Calculated properties

At the hybrid DFT (HSE06) level, P on In's site near the interface of Al2O3 on In-terminated InP(001) (0.9 Å into the InP from interface 1, the upper cation-terminated (001) face of InP against Al2O3, at a site bonded to 2 O + 2 P) (remark: one site in one model; one charge is only metastable; a charge may be bound only by the small cell; this method missed its lab check; includes rebonding) shows a trap energy E<sub>T</sub> − E<sub>v</sub> in InP band-edge reference, vertical transition +1 → +2 of 0.15 eV, an E<sub>rel</sub> (q: +1 → +2, after the vertical transition) of 1.23 eV and a configuration-coordinate difference ΔQ between the +2 and +1 charge states of 18.9 amu^½ Å.
According to DFT (r2SCAN), an O atom (bonded to 2 In and 1 Zn; 3.10 Å from the defect) at two interstitial H from a split H2 (charge 0; as one H on metal and a hydroxyl; the metals nearest to either H are Zn at 1.8 Å, In at 2.0 Å, Zn at 2.5 Å, In at 2.6 Å and In at 2.6 Å) in a-In-Zn-O (cation ratio In:Zn = 2:1) (remark: such values missed their lab check; a learned potential made the glass) has a ¹⁷O quadrupole coupling constant (C_Q) of 5.04 MHz and a η (EFG) of 0.43.
According to HSE06-D3(BJ)//r2SCAN+rVV10, the reaction Cu(CNCH3)* + Cl* → Cu vacancy + CuCl(CNCH3)(g) at a top Cu atom (originally bonded to 3 Cl) on CuCl (110) (1.60 nm² cell) (remark: not checked against measurements; the whole slab distorted, so it may not be the real surface) has a desorption energy of the etching product of 1.94 eV.
According to DFT (r2SCAN), interstitial H in amorphous InGaZnO4 of low density (5.24 g/cm³) (168-atom sample no. 6, Fermi level at the conduction band minimum, against ½H2) (remark: a learned potential made the glass; not checked against measurements; includes a lasting rearrangement of the glass) has a most-stable-site formation energy (charge -1, OH plus two adjacent trapped electrons) of -0.02 eV.
According to r2SCAN ΔSCF on r2SCAN+rVV10 geometries, an O atom (bonded to C, and to Si of the surface) of intact adsorbed HCOOH on pristine (0001) facet of β-phase Si<sub>3</sub>N<sub>4</sub> (coverage 0.67 per nm²) (remark: not checked against measurements; the surface is metastable, as it has a lower form; at best metastable, as a reacted form is lower) has an O 1s core-level shift (CLS) from the line of O bound to C in gas-phase HCOOH of -1.40 eV, an initial-state term of ΔE<sub>B</sub>(O 1s) relative to O attached to C in HCOOH gas of 0.52 eV and a core-hole screening part of the O 1s CLS relative to O bonded to C in an isolated HCOOH molecule of -1.92 eV.
According to binary-encounter-Bethe (BEB) theory on G0W0 levels//ωB97X-D3(BJ), gaseous HfFCl2 (name: dichlorofluorohafnium) (remark: not checked against measurements) has a Maxwellian-averaged ionization rate coefficient at an electron temperature of 2 eV of 3.7e-16 m³/s, a Maxwellian-averaged ionization rate coefficient at an electron temperature of 3 eV of 2.7e-15 m³/s, a Maxwellian-averaged ionization rate coefficient at an electron temperature of 5 eV of 1.7e-14 m³/s and a Maxwellian-averaged ionization rate coefficient at an electron temperature of 10 eV of 8.6e-14 m³/s.
According to hybrid DFT (HSE06), the F–F complex (F<sub>N</sub>–F<sub>N</sub>) in gallium mononitride (GaN) (charge +1, spin 1/2, about C1 symmetry, nucleus: Ga with 4 N at 1.94 to 1.95 Å, 3.2 Å from the atom with the most spin) (remark: this charge is never the stable one; the isotropic part lacks core polarization) has a smallest-magnitude principal value of the ⁶⁹Ga hyperfine tensor of 57.9 MHz, an intermediate-magnitude principal value of the ⁶⁹Ga hyperfine tensor of 58.1 MHz and a largest-magnitude principal value of the ⁶⁹Ga hyperfine tensor of 71.4 MHz.
According to HSE06-D3(BJ)//r2SCAN+rVV10, the reaction O-H* + SiMe3(OEt) → O-SiMe3* + EtOH (first ligand exchange) on hydroxylated (0001) surface of α-Al<sub>2</sub>O<sub>3</sub> with a bridging OH density of 15.3 nm⁻² (1.37 nm² cell) (remark: r2SCAN+rVV10 missed its lab check on barriers; the path ends above the lowest product, and the step's own rise may be far lower) has an energetic span δE, max(E<sub>j</sub> − E<sub>i</sub>) with state j after state i, desorption included of 2.37 eV.
At the DFT (PBEsol) level, Cr-doped polar orthorhombic Hf<sub>0.5</sub>Zr<sub>0.5</sub>O<sub>2</sub> (Pca2₁) with Cr on 12.5% of cation sites and charge-compensating vacancies on 3.12% of O sites (stress-free, one quasi-random Hf14Zr14Cr4O62 cell, uniform polarization reversal through the tetragonal structure) (remark: not checked against measurements; the tetragonal structure is distorted) shows an energy difference between the reversed and initial states at fixed dopant positions of 18.1 meV per formula unit and a half of the polarisation reversal 2P_s along the c-axis of 43.4 μC cm⁻².
According to harmonic transition-state theory on r2SCAN+rVV10//rev-vdW-DF2, the dissociation of adsorbed SiCl<sub>2</sub>F into adsorbed SiClF and Cl on Si/Ti-terminated C54 TiSi<sub>2</sub>(131) (a < b < c setting) (remark: the same calculation in rev-vdW-DF2 missed its lab check on barriers) has a lg(k<sub>fwd</sub>/s⁻¹) at 200 °C of 11.6, a lg(k<sub>fwd</sub>/s⁻¹) at 300 °C of 11.8, a lg(k<sub>fwd</sub>/s⁻¹) at 400 °C of 12.0 and a log10 of the reverse rate coefficient in s⁻¹ per surface site at 300 °C, for unit coverages of the reacting species of 3.5.
At the hybrid DFT (HSE06) level, the C–O complex (C<sub>N</sub>–O<sub>N</sub>) in aluminium nitride (AlN) (charge -1, spin 1/2, about Cs symmetry, nucleus: Al with 4 N at 1.89 to 1.93 Å, 2.94 Å from the atom with the most spin) (remark: this charge is never the stable one; the isotropic part lacks core polarization) shows an isotropic component of the aluminum-27 hyperfine interaction of -9.86 MHz and a b(²⁷Al) = (A<sub>∥</sub> − A<sub>iso</sub>)/2 of 3.16 MHz.
At the r2SCAN with semicore states level, an In atom (bonded to 6 O at 2.17 to 2.29 Å) in amorphous In-Zn oxide (In:Zn = 1:5) (defect-free, quenched sample 4) (remark: such values missed their lab check, which had only other elements; a learned potential made the glass) shows a C_Q(¹¹⁵In) of 133 MHz.